DFT results

With r2SCAN, we obtain for Ca2Pd4SnGe3 [P-4m2] an imaginary part of the dielectric constant due to interband transitions at 3 eV of 4.5 and an imaginary part of the dielectric constant due to interband transitions at 5 eV of 7.0.